Crystal, System, Functional, Remark, Hf-177 isotropic HFCC [MHz], Dipolar ¹⁷⁷Hf hyperfine coupling constant T (A∥ = a_iso + 2T) [MHz]
monoclinic HfO2, "H-Ta pair (H_i–Ta_Hf), charge -1, spin 1/2, about C1 symmetry, nucleus: Hf with 7 O at 2.07 to 2.25 Å, 3.49 Å from the atom with the most spin", DD-PBE0 on HSE06 geometries, hardly checked against measurements for such a metal; the isotropic part lacks core polarization, 8.86, 0.23